Simulation summary

Calculations on a surface Mo atom (bonded to 10 Mo, and to C of the adsorbate; level with the adsorbate-free surface's top heavy atom; one of 3 alike) beside reacted AlMe2(OiPr) (split into C4H10AlO (on Mo) and CH3 (on Mo)) on bare Mo(110) slab (adsorption density 0.89 nm⁻²) with PBEsol ΔSCF on r²SCAN+rVV10 geometries (remark: its lab check passed, but had no case like this; other products may be lower) yield a Mo 3d5/2 BE (vs. EF, one-point calibration to experiment) of 227.74 eV and a molybdenum 3d5/2 core-electron binding energy shift (ΔCEBE) from the same level in the substrate of -0.16 eV. Calculations on a Mo atom (bonded to 2 O and 2 Cl, and to N of the surface) of intact adsorbed MoO2Cl2 on clean AlN(101̄0) (adsorption density 1.08 nm⁻²) with HSE06 ΔSCF on r²SCAN+rVV10 geometries (remark: its lab check passed, but had no case like this; partly dissociated, with a bond stretched by over 18%; its calibration, in a metal, may not carry over; at best metastable, as a reacted form is lower; less sure, as electrons probably drifted into a level that the hole pulls down; functionals disagree widely; less sure for a transition metal in a compound) yield a binding energy Eb of the molybdenum 3d5/2 level with respect to the vacuum level of the surface without adsorbates (calibrated to one measured line) of 237.71 eV. Calculations on a Mo atom (in F5Mo; bonded to 5 F, and to 2 W of the surface) of the adsorbed product of the step MoF6 → MoF5* + F* on bare W(110) slab (adsorption density 0.88 nm⁻²) with r²SCAN ΔSCF on r²SCAN+rVV10 geometries (remark: its lab check passed, but had no case like this; its calibration, in a metal, may not carry over; the product may have lower forms; about the mean of a spin-split line; less sure for a transition metal in a compound) yield a Mo 3d5/2 BE (vs. EF, one-point calibration to experiment) of 228.99 eV.